Simulation summary

AlFeBi2O6 (space group No. 146), (0001) biaxial strain, ε = +0.75% by DFT-PBE => computed VBM–CBM gap 0.9 eV
ordered In0.75Ga0.25S (space group No. 156) by PBE0@PBE => computed VBM–CBM gap 2.3 eV
V2MnFe (space group P4/mmm) by DFT-PBEsol => E_form -0.2 eV/atom
WTi (space group No. 65), (001) biaxial strain, ε = -2% by revPBE => frequency of the lowest Γ-point optical mode (negative values denote imaginary frequencies) 151.6 1/cm
GaAl2InSe6, free-standing 2D crystal by DFT-HSE06 => computed smallest direct gap 1.346 eV
LiBiI4 (space group Imma) by HSE06@PBE => computed VBM–CBM gap 2.3 eV
InB3Sb4 (space group No. 215) by DFT-PBEsol => V/N 22 Å³/atom
PbPdSr4 (space group No. 31), uniaxial strain ε = -2.4% along [010] by DFT-PBE => density of electronic states g(E) within roughly 0.4 eV on either side of the Fermi level 0.596 states/eV per atom, strain energy 1.637 meV atom⁻¹, applied uniaxial stress (σ > 0 for tension) -0.592 GPa